| Compound | Symmetry | Theory | Theoretical bandgap energy [eV] |
|---|---|---|---|
| GaSO3Cl2F | P1 | HSE06 | 6.12 |
| thoreaulite (SnTa2O6) | - | HSEsol | 2.96 |
| spinel ZnGa2O4 | Fd-3m | DD-r2SCANH with spin-orbit coupling | 5.64 |
| YBO3 | R-3c | HSE06 | 7.05 |